| formula | symmetry | case | functional | average outward breathing displacement of the defect's nearest neighbours [Å] | max. displacement of host atoms [Å] |
|---|---|---|---|---|---|
| HfTa7C8 | P2/m | neutral Hf-on-Ta antisite (site 1 of 5), 32-atom cell | DFT (r2SCAN) | 0.030 | 0.031 |
| ordered LaNiAs₀.₅P₀.₅ | P6̄m2 | neutral Ni-site vacancy (V(Ni)) (next to 3 As), supercell size: 24 atoms | DFT (PBEsol) | -0.004 | 0.012 |